DFT results

1. Li3BiSe3 [P63]: PBE modulus of rigidity 8 GPa, modulus of elasticity in tension 20 GPa
2. MgNi3B2 [P6/mmm]: r2SCAN modulus of rigidity 97 GPa, modulus of elasticity in tension 251 GPa
3. Mo3S4 [R-3], spin-paired calculation: r2SCAN modulus of rigidity 30 GPa, modulus of elasticity in tension 78 GPa
4. Hf2Al4C5 [R-3m]: r2SCAN modulus of rigidity 144 GPa, modulus of elasticity in tension 348 GPa
5. PbB2O3F2 [Pc]: r²SCAN+rVV10 modulus of rigidity 65.9 GPa, modulus of elasticity in tension 148 GPa
6. Gd2MoO6 [Ccce]: r²SCAN+rVV10 modulus of rigidity 50 GPa, modulus of elasticity in tension 133 GPa
7. Ti2Pb2C [P63/mmc]: r2SCAN modulus of rigidity 40.2 GPa, modulus of elasticity in tension 101 GPa
8. zavaritskite (BiOF) [P4/nmm]: r²SCAN+rVV10 modulus of rigidity 35 GPa, modulus of elasticity in tension 94 GPa
9. Mn6RhAl3 [R-3m]: r2SCAN modulus of rigidity 46 GPa, modulus of elasticity in tension 121 GPa
10. lithium metathioborate [I-42d]: PBE modulus of rigidity 39 GPa, modulus of elasticity in tension 99 GPa
11. CrFeCoB4 [Imm2]: PBE modulus of rigidity 173 GPa, modulus of elasticity in tension 435 GPa
12. YSc2B6 [P6/mmm]: r2SCAN modulus of rigidity 186 GPa, modulus of elasticity in tension 418 GPa
13. Gd2IrAu3Ga4 [P-4m2]: r2SCAN modulus of rigidity 35 GPa, modulus of elasticity in tension 97 GPa
14. Ni9Ga7 [Immm]: r2SCAN modulus of rigidity 43.1 GPa, modulus of elasticity in tension 120 GPa
15. TlAg2EuTe4 [P4mm]: r²SCAN+rVV10 modulus of rigidity 18 GPa, modulus of elasticity in tension 46 GPa
16. GdGaAl [Pnma]: r2SCAN modulus of rigidity 51 GPa, modulus of elasticity in tension 125 GPa
17. magnesium metaborate [I-4]: r2SCAN modulus of rigidity 101 GPa, modulus of elasticity in tension 255 GPa
18. lithium calcium hexafluoroaluminate (LiCAF): r2SCAN modulus of rigidity 39 GPa, modulus of elasticity in tension 100 GPa [observed: Young's modulus = 110 GPa (single crystal)]
19. TlAuSe [P63/mmc]: r²SCAN+rVV10 modulus of rigidity 15 GPa, modulus of elasticity in tension 40.8 GPa
20. GdAl2C2 [P-3m1]: r2SCAN modulus of rigidity 122 GPa, modulus of elasticity in tension 289 GPa
21. LiCuAl2 [Fm-3m]: PBE modulus of rigidity 39 GPa, modulus of elasticity in tension 101 GPa
22. Ga2Zr5N3 [R-3m]: PBE modulus of rigidity 99 GPa, modulus of elasticity in tension 245 GPa
23. sodium tantalum oxide [R-3], spin-paired calculation: r2SCAN modulus of rigidity 45 GPa, modulus of elasticity in tension 116 GPa
24. SrNi2As2 [P4/nmm]: r2SCAN modulus of rigidity 47 GPa, modulus of elasticity in tension 122 GPa